Calculations on one He atom in porous organosilicate glass (SiCOH) with two methyl groups to three Si (modelled as Si27C18O45H54) with rev-vdW-DF2 on r²SCAN+rVV10 geometries (remark: not checked against measurements; the glass is a bond-switching model) yield a solution energy at the lowest site (from the free gas, negative if bound, median over 5 cells) of -0.04 eV.